Computed values

* Sn2PbSi3C4Ge2 [P1]: GGA-PBEsol (remark: doubtful: the cell and its end members may not have kept one structure) enthalpy of mixing ΔH_mix from the Cm end members Sn3Si3C4Ge2 and Pb3Si3C4Ge2 33.85 meV/atom